We ran r2SCAN meta-GGA on Be3Hg2Cu2SiTe8 (C2) and found that its ΔEf is -0.2 eV per atom.
We ran r2SCAN meta-GGA on Ti2In2N (P-3m1) and found that its ΔEf is -0.8 eV per atom.
We ran r2SCAN+rVV10 on Ba2HgTe2 (P4/nmm) and found that its ΔEf is -1.6 eV per atom.
We ran r2SCAN+rVV10 on Y2SrTe4 (R-3m) and found that its ΔEf is -1.7 eV per atom.